First-principles data

DD-RSH-CAM gives interstitial H in rutile titanium dioxide (P42/mnm, No. 136) a closest hydrogen–oxygen distance, charge state +1 of 0.97 Å and a closest hydrogen–oxygen distance, charge state 0 of 0.96 Å.